At the PBEsol on HSE06 geometries level, a complex of a Zn substitutional on Al and a Ca substitutional on Al (ZnAl–CaAl) in wurtzite aluminum nitride in P6_3mc (charge 0, spin 1, about C1 symmetry, nucleus: Al with 4 N at 1.86 to 1.89 Å, 3.99 Å from the atom with the most spin) (remark: the isotropic part lacks core polarization) shows a ²⁷Al isotropic hyperfine coupling constant of -9.85 MHz and an axial part b of the aluminum-27 hyperfine interaction (A∥ = A_iso + 2b) of 0.41 MHz.
At the DD-PBE0 on HSE06 geometries level, a complex of a Zn substitutional on Al and a C substitutional on O (ZnAl–CO) in alpha-alumina in R-3c (charge 0, spin 1/2, about C1 symmetry, nucleus: Al with 5 O at 1.80 to 2.03 Å and 1 C at 2.00 Å, 2.0 Å from the atom with the most spin) (remark: this charge is never the stable one; the isotropic part lacks core polarization) shows a ²⁷Al isotropic hyperfine coupling constant of 18.4 MHz and an axial part b of the aluminum-27 hyperfine interaction (A∥ = A_iso + 2b) of 5.74 MHz.